Simulation summary

| crystal | symmetry | case | theory | remark | most positive stable charge state [e] | minimum stable charge state [e] |
|---|---|---|---|---|---|---|
| MgZn7Se8 | F-43m | Cr on Mg's site, an ordered alloy | HSE06 | this method missed its lab check | 1 | -1 |